W₂As₃ [C2/m, #12] by HSE12s -> electronic density of states near the Fermi level (within about 0.4 eV) 0.261 states/eV per atom
Y₂Ag₂Te₃Se [P3̄m1, #164] by MACE-MPA-0 (machine-learned potential) -> G_H 17.71 GPa, polycrystalline Young's modulus (Hill) 47.35 GPa, C11 79.08 GPa, C12 37.09 GPa, C13 30.01 GPa, C33 84.01 GPa
Nb₃C₂ [R3̄c, #167], (0001) slab, 15.0 Å thick film by r²SCAN+SOC -> work function Φ 4.8 eV
In2BiSbTe4 [P2/m], Se substituting for Te (next to 2 Bi, 3 In and 1 Sb), 1 in 16 by MS1 (remark: doubtful: it includes the strain energy of another functional's geometry) -> substitution energy E_sub -0.1 eV